{"compound": "ordered Ge0.5Si0.5O2", "space_group": "P21, no. 4", "system": "(100) face, 4.3 Å thick film", "method": "LDA", "remark": "doubtful: it includes the strain energy of another functional's geometry", "surface formation energy [J/m²]": 0.6}
{"compound": "Ge3Si2C", "space_group": "Imm2, no. 44", "system": "(100) face, 3.6 Å thick film", "method": "PW91", "remark": "doubtful: it includes the strain energy of another functional's geometry", "surface formation energy [J/m²]": 0.8}
{"compound": "In2Te2S", "space_group": "Cm, no. 8", "system": "(010) face, 4.3 Å thick film", "method": "LDA", "remark": "doubtful: it includes the strain energy of another functional's geometry", "surface formation energy [J/m²]": 0.3}
{"compound": "γ-cuprous bromide", "system": "(110) face, 15.8 Å thick film", "method": "r2SCAN", "remark": "doubtful: it includes the strain energy of another functional's geometry", "surface formation energy [J/m²]": 0.0}
{"compound": "intermetallic W5Mo", "space_group": "Cmmm, no. 65", "system": "(010) face, 4.5 Å thick film", "method": "LDA", "remark": "doubtful: it includes the strain energy of another functional's geometry", "surface formation energy [J/m²]": 3.4}
{"compound": "ordered Hf0.5Ti0.5O2", "space_group": "C2/m, no. 12", "system": "(100) face, 15.1 Å thick film", "method": "PET-OMAD-S (machine-learned potential)", "surface formation energy [J/m²]": 1.0}
{"compound": "clinopyroxene magnesium metagermanate", "system": "(001) face, 5.1 Å thick film", "method": "vdW-DF2", "remark": "doubtful: it includes the strain energy of another functional's geometry", "surface formation energy [J/m²]": 1.4}
{"compound": "titanium mononitride (TiN)", "system": "(001) face, 6.3 Å thick film", "method": "rev-vdW-DF2", "remark": "doubtful: it includes the strain energy of another functional's geometry", "surface formation energy [J/m²]": 1.6}
{"compound": "potassium fluoride (KF)", "space_group": "Fm-3m, no. 225", "system": "(001) face, 8.1 Å thick film", "method": "TPSS", "remark": "doubtful: it includes the strain energy of another functional's geometry", "surface formation energy [J/m²]": 0.2}
{"compound": "β-FeB", "space_group": "Pnma", "system": "(010) surface, 8.8 Å film", "method": "r2SCAN", "remark": "doubtful: it includes the strain energy of another functional's geometry", "surface formation energy [J/m²]": 3.0}
{"compound": "B31 nickel monosilicide", "system": "(001) face, 8.4 Å thick film", "method": "PBE", "surface formation energy [J/m²]": 1.9}
{"compound": "magnesium silicon nitride (MgSiN2)", "space_group": "P3m1, no. 156", "system": "(11-20) face, 9.3 Å thick film", "method": "SevenNet-0 (machine-learned potential)", "surface formation energy [J/m²]": 0.9}
{"compound": "niobium(IV) carbide (NbC)", "space_group": "F-43m, no. 216", "system": "(110) face, 10.2 Å thick film", "method": "PET-OMat-S (machine-learned potential)", "surface formation energy [J/m²]": 1.8, "expt.": "NbC (Fm-3m): mean surface energy = 2.35 J/m²"}
{"compound": "monoclinic caustic soda", "system": "(010) face, 5.1 Å thick film", "method": "PBEsol", "surface formation energy [J/m²]": 0.5}
{"compound": "intermetallic CoAg", "space_group": "P-6m2, no. 187", "system": "(11-20) face, 4.0 Å thick film", "method": "PBE", "remark": "doubtful: it includes the strain energy of another functional's geometry", "surface formation energy [J/m²]": 1.3}
{"compound": "Sr3CrN3", "space_group": "P63/m", "system": "(0001) surface, 7.9 Å film", "method": "MACE-MPA-0 (machine-learned potential)", "surface formation energy [J/m²]": 0.5}